DFT results

At the r2SCAN+DMFT at 600 K with J = 0.4 eV and a fixed double counting level, CoNiPd2Cu in I4mm (j: 0.4, double counting: fixed, bands: r2scan, kelvin: 600) shows a percentage of magnetic-ion-derived states at the poorer edge of the DMFT gap Eg, reported as 0 if Eg is zero or set by a wide band of 0.00 %.